Compound, Space group, Theory, D(EF) with spin-orbit interaction [per eV per atom], Cohesive energy per atom with spin-orbit coupling (SOC) [eV per atom]
HfPt7Si2, I4/mmm, DFT (r2SCAN), 0.24, 6.05